Calculated properties

a-C:H with 36 at.% H (modeled as C₉₆H₅₄), reaction C=C + HBr → C(Br)-CH of one molecule with one C=C bond, at one 1.34 Å bond picked as typical, with the attacked C bonded to 1 H and 2 C, and the double bond's other C to 3 C at angles of 114° and 123° to the bond | r²SCAN+rVV10 (remark: the glass is a bond-switching model; other bonds change too; the molecule is no longer intact at the start) | ΔE_ZPE (free gas + empty glass → pre-reactive complex): 0.17 eV
amorphous organosilicate dielectric (SiCOH) containing one -CH3 group per silicon atom (simulated as Si₂₂C₂₂O₃₃H₆₆), reaction Si-CH3 + CH3OH → Si-OCH3 + CH4 of one molecule with one Si-CH3 bond, one site picked for a low-lying TS, d(Si–C) = 1.85 Å, attacked Si bound to 2 O + 2 C, leaving C to 3 H + 1 Si, ∠Si–C–X = 111°, 111°, 112° | r²SCAN+rVV10 (remark: the glass is a bond-switching model) | ΔE_ZPE (free gas + empty glass → pre-reactive complex): 0.06 eV | ZPE of the transition state minus that of the free gas and the empty glass: -0.06 eV | ZPE correction to the reaction energy (relative to the free gas and the empty glass, by-product removed to the gas phase): -0.01 eV
amorphous GeS2, reaction Ge-S + HCl → Ge-Cl + H-S of one molecule with one Ge-S bond, at one 2.22 Å bond picked as typical, with the attacked Ge bonded to 4 S, and the leaving S to 2 Ge at an angle of 106° to the bond | r²SCAN+rVV10 (remark: a learned potential made the glass) | ΔE_ZPE (free gas + empty glass → pre-reactive complex): 0.04 eV | ZPE of the transition state minus that of the free gas and the empty glass: -0.01 eV | reaction-energy zero-point correction ΔZPE (free gas and pristine glass as reference): 0.07 eV
amorphous hydrogenated silicon carbide (a-SiC:H) containing 42 at.% hydrogen (Si₄₀C₄₄H₆₀ model), reaction Si-H + CH3OH → Si-OCH3 + H2 of one molecule with one Si-H bond, single site chosen for low TS energy, bond length: 1.49 Å, attacked Si coordination: 1 H + 3 C, leaving H coordination: 1 Si | r²SCAN+rVV10 (remark: the glass is a bond-switching model) | ΔE_ZPE (free gas + empty glass → pre-reactive complex): 0.04 eV | ZPE of the transition state minus that of the free gas and the empty glass: -0.07 eV | ZPE correction to the reaction energy (relative to the free gas and the empty glass, by-product removed to the gas phase): -0.18 eV
amorphous ZnSnO3, reaction Sn-O + H2 → Sn-H + H-O of one molecule with one Sn-O bond, at one 1.96 Å bond picked for a low product, with the attacked Sn bonded to 5 O, and the leaving O to 1 Sn and 2 Zn at angles of 110° and 112° to the bond | r²SCAN+rVV10 (remark: a learned potential made the glass) | ΔE_ZPE (free gas + empty glass → pre-reactive complex): 0.17 eV
amorphous Na2Si2O5, reaction Na-O + NH3 → Na-NH2 + H-O of one molecule with one Na-O bond, at one 2.24 Å bond picked as typical, with the attacked Na bonded to 5 O, and the leaving O to 1 Si and 3 Na at angles of 86°, 116° and 120° to the bond | r²SCAN+rVV10 (remark: a learned potential made the glass; other bonds change too; includes a lasting rearrangement of the glass) | ΔE_ZPE (free gas + empty glass → pre-reactive complex): 0.13 eV
WO₃ in non-crystalline form, reaction W-O + NH3 → W-NH2 + H-O of one molecule with one W-O bond, scissile bond of 1.83 Å chosen to give a low-energy product, attacked W center 6-fold coordinated by O, departing O 2-fold by W with a bond angle of 112° | r²SCAN+rVV10 (remark: a learned potential made the glass; other bonds change too; its cells are open ones, with large voids) | ΔE_ZPE (free gas + empty glass → pre-reactive complex): 0.14 eV
GeSe₂ in non-crystalline form, reaction Ge-Se + NH3 → Ge-NH2 + H-Se of one molecule with one Ge-Se bond, attack on the Ge of an GeSe4 unit at one 2.4 Å bond chosen for a low saddle point, leaving Se shared by 2 Ge with a bridging angle of 79° | r²SCAN+rVV10 (remark: a learned potential made the glass) | ΔE_ZPE (free gas + empty glass → pre-reactive complex): 0.10 eV | reaction-energy zero-point correction ΔZPE (free gas and pristine glass as reference): -0.03 eV
SiOₓ glass (x = 1.75, simulated as Si₄₀O₇₀), reaction Si-Si + HBr → Si-Br + H-Si of one molecule with one Si-Si bond, single site chosen for a low-energy TS: bond length 2.37 Å, Si under attack bound to 3 O and 1 Si, departing Si bound to 3 O and 1 Si with angles of 107°, 110° and 112° to that bond | r²SCAN+rVV10 (remark: the glass is a bond-switching model) | ΔE_ZPE (free gas + empty glass → pre-reactive complex): 0.05 eV | reaction-energy zero-point correction ΔZPE (free gas and pristine glass as reference): 0.12 eV
SiOₓ glass (x = 1.5, simulated as Si₄₄O₆₆), reaction Si-O + NH3 → Si-NH2 + H-O of one molecule with one Si-O bond, for a single 1.63 Å bond selected for its low transition-state energy, attacked Si coordinated by 3 O and 1 Si, leaving O by 2 Si, Si–O–Si angle 157° | r²SCAN+rVV10 (remark: the glass is a bond-switching model) | ΔE_ZPE (free gas + empty glass → pre-reactive complex): 0.09 eV | reaction-energy zero-point correction ΔZPE (free gas and pristine glass as reference): 0.08 eV
Zn₂SiO₄ in non-crystalline form, reaction Zn-O + HF → Zn-F + H-O of one molecule with one Zn-O bond, at one representative 1.95 Å Zn–O bond, attacked Zn coordinated by 4 O, leaving O by 1 Si and 2 Zn at 109° and 135° to that bond | r²SCAN+rVV10 (remark: a learned potential made the glass) | ΔE_ZPE (free gas + empty glass → pre-reactive complex): 0.06 eV
amorphous SnO2, reaction Sn-O + H2 → Sn-H + H-O of one molecule with one Sn-O bond, at one 2.05 Å bond picked for a low transition state, with the attacked Sn bonded to 5 O, and the leaving O to 3 Sn at angles of 102° and 131° to the bond | r²SCAN+rVV10 (remark: a learned potential made the glass; other bonds change too) | ΔE_ZPE (free gas + empty glass → pre-reactive complex): 0.17 eV